Simulation summary

With r²SCAN, we obtain for Si on Y's site next to Zr on Y's site in cubic Y2O3 [Ia-3] (charge 0, C1 symmetry) a mean Si–O distance (defect Si to 3 O neighbours) of 1.702 Å and a total spin magnetic moment of 0 μB.